First-principles data

With r2SCAN meta-GGA, we obtain for ordered Mg0.2Cd0.8O in I-4 (300 K) a frequency below which phonons contribute 50% of κ_L in 100 nm grains of 47 1/cm and a frequency below which phonons contribute 90% of κ_L in 100 nm grains of 89 1/cm.
Calculations on Bi2Ge2Te5 in R3m (at 300 K) with r²SCAN+rVV10 yield a frequency below which phonons contribute 50% of κ_L in 100 nm grains of 42 1/cm and a frequency below which phonons contribute 90% of κ_L in 100 nm grains of 91 1/cm.